- Ta₂Si₃C₄Ge (space group I-4m2): HSE06 E_form 0.28 eV per atom
- Ga₂S₅ (space group C2/m): MACE-MPA-0+D3(BJ) (machine-learned potential) E_form -0.45 eV per atom
- LiAgPb₂Br₆ (space group R3): LDA (remark: doubtful: it includes the strain energy of another functional's geometry) E_form -1.11 eV per atom
- Sn5C3Ge2 (space group I-4m2): PET-OMat-S (machine-learned potential) E_form 0.64 eV per atom
- Ca₂IrCuC (space group P4/mmm): LDA (remark: doubtful: it includes the strain energy of another functional's geometry) E_form -0.11 eV per atom
- Sr2IrRhIn4 (space group Amm2): r2SCAN+rVV10 E_form -0.55 eV per atom
- SnTaAsO6 (space group P312): SOGGA E_form -1.87 eV per atom
- SrPt₃In₂ (space group P6/mmm): PBEsol E_form -0.65 eV per atom
- CaZrTiPt₂ (space group I-4m2): r2SCAN+SOC E_form -0.89 eV per atom
- ZrRuIr₆ (space group P4/mmm): OFR2 E_form -0.34 eV per atom
- Cd₃Zn₂S₄Te (space group R3m): r2SCAN+rVV10 (remark: doubtful: it includes the strain energy of another functional's geometry) E_form -0.79 eV per atom
- AlInGa₄P₄Sb₂ (space group P1): r2SCAN E_form -0.39 eV per atom
- In₂B₂PSb₃ (space group R3m): r2SCAN E_form 0.19 eV per atom
- Bi₂P₂Te₄I₃Br (space group Cm): HSE06+D3(BJ) E_form -0.30 eV per atom
- Hf₄Se₄Te₃S (space group P3m1): rVV10 E_form -1.12 eV per atom
- CaNbB₄ (space group P6/mmm): RPA@r2SCAN E_form -0.54 eV per atom